Simulation summary

[r2SCAN+rVV10 with HSE06 band edges] BaMoO3 (100) on top of SrO2 (001) (remark: this method failed a lab check: a barrier's change between two metals on one substrate): Schottky barrier to the conduction band = 3.66 eV, Schottky barrier to the valence band = 1.05 eV